{"formula": "HfTiN2", "sg": "P4/mmm, no. 123", "case": "Nb-on-Hf substitution (Nb_Hf), 1 in 8", "xc": "vdW-DF-cx", "N(E) within ~0.4 eV of EF [states/eV per atom]": 0.377}
{"formula": "Be3Ga", "sg": "P-6m2", "xc": "r2SCAN", "N(E) within ~0.4 eV of EF [states/eV per atom]": 0.202}
{"formula": "Ti3Co3Ge2Si", "sg": "P3, no. 143", "case": "Ga-on-Ge substitution (Ga_Ge) (next to 6 Co and 3 Ti), 1 in 6", "xc": "PBEsol", "N(E) within ~0.4 eV of EF [states/eV per atom]": 0.727}
{"formula": "Hf2Zr2TiN5", "sg": "R-3m, no. 166", "case": "Ta-on-Zr substitution (Ta_Zr), 16.7% Ta", "xc": "PBEsol", "N(E) within ~0.4 eV of EF [states/eV per atom]": 0.350}
{"formula": "SnSiGe2", "sg": "R3m, no. 160", "case": "neutral Sn vacancy (V_Sn), 28-atom cell", "xc": "SCAN", "N(E) within ~0.4 eV of EF [states/eV per atom]": 0.237}
{"formula": "Si2CGe", "sg": "P-4m2, no. 115", "xc": "SCAN", "N(E) within ~0.4 eV of EF [states/eV per atom]": 0.162}
{"formula": "TaNbCN", "sg": "R3m, no. 160", "case": "neutral C vacancy (V_C), 28-atom cell", "xc": "LDA", "N(E) within ~0.4 eV of EF [states/eV per atom]": 0.342}
{"formula": "CsMn2P2", "sg": "I4/mmm, no. 139", "case": "K-on-Cs substitution (K_Cs), 1 in 5", "xc": "PBE", "N(E) within ~0.4 eV of EF [states/eV per atom]": 0.640, "spin polarisation in the vicinity of the Fermi level [%]": -60.67, "M_tot per cell [μ_B]": 17.9, "maximum atom-resolved spin moment [μ_B]": 1.794}
{"formula": "ZrPt3Si4", "sg": "Pm", "xc": "PBE", "N(E) within ~0.4 eV of EF [states/eV per atom]": 0.478}
{"formula": "TaTi3Si4", "sg": "Pmmm, no. 47", "case": "As-on-Si substitution (As_Si) (site 2 of 2), 6.25% As", "xc": "SCAN", "N(E) within ~0.4 eV of EF [states/eV per atom]": 0.536}
{"formula": "SnSi3Ge4", "sg": "P3m1", "case": "neutral Si vacancy (site 1 of 3), 32-atom cell", "xc": "PBE", "N(E) within ~0.4 eV of EF [states/eV per atom]": 0.188}
{"formula": "rock-salt hafnium nitride", "sg": "Fm-3m, no. 225", "xc": "PBE", "N(E) within ~0.4 eV of EF [states/eV per atom]": 0.290}
{"formula": "HfCo2", "sg": "Fd-3m, no. 227", "case": "neutral Hf vacancy (V_Hf), 24-atom cell", "xc": "PBEsol", "N(E) within ~0.4 eV of EF [states/eV per atom]": 1.281}
{"formula": "Sr4Pt3AuAs4", "sg": "Pmm2, no. 25", "case": "neutral Pt vacancy (V_Pt) (site 2 of 3), 24-atom cell", "xc": "PBEsol", "remark": "doubtful", "N(E) within ~0.4 eV of EF [states/eV per atom]": 0.401}
{"formula": "B2 MgAg", "xc": "WC", "N(E) within ~0.4 eV of EF [states/eV per atom]": 0.285}
{"formula": "NaLiSn4As4", "sg": "P-1, no. 2", "xc": "PBE", "N(E) within ~0.4 eV of EF [states/eV per atom]": 0.299}
{"formula": "NbMoS3Se", "sg": "P3m1, no. 156", "case": "P-on-S substitution (P_S) (site 3 of 3), 1 in 12", "xc": "r²SCAN+rVV10", "N(E) within ~0.4 eV of EF [states/eV per atom]": 0.362}
{"formula": "CoNiIn2", "sg": "P4/mmm, no. 123", "xc": "RPBE", "N(E) within ~0.4 eV of EF [states/eV per atom]": 0.561, "spin polarisation in the vicinity of the Fermi level [%]": -11.09, "maximum atom-resolved spin moment [μ_B]": 0.763}
{"formula": "W (tungsten)", "case": "neutral B at an interstitial site (B_i), 32-atom cell", "xc": "r2SCAN", "N(E) within ~0.4 eV of EF [states/eV per atom]": 0.441}
{"formula": "A15 V3Al", "case": "Pb-on-Al substitution (Pb_Al), 1 in 8", "xc": "TPSS", "remark": "doubtful", "N(E) within ~0.4 eV of EF [states/eV per atom]": 1.393, "spin polarisation in the vicinity of the Fermi level [%]": -0.36, "M_tot per cell [μ_B]": 0.385}
{"formula": "Li", "sg": "Im-3m", "case": "neutral Li vacancy, 54-atom cell", "xc": "LDA", "N(E) within ~0.4 eV of EF [states/eV per atom]": 0.494}
{"formula": "CaF2-type nickel disilicide", "case": "Cu-on-Ni substitution (Cu_Ni), 1 in 8", "xc": "LDA", "N(E) within ~0.4 eV of EF [states/eV per atom]": 0.299}
{"formula": "LaCu2Ge2", "sg": "I4/mmm, no. 139", "case": "neutral Ge vacancy (V_Ge), 25-atom cell", "xc": "LDA", "N(E) within ~0.4 eV of EF [states/eV per atom]": 0.359}
{"formula": "HfNbCN", "sg": "R3m, no. 160", "case": "neutral N vacancy (V_N), 28-atom cell", "xc": "r²SCAN+SOC", "N(E) within ~0.4 eV of EF [states/eV per atom]": 0.340}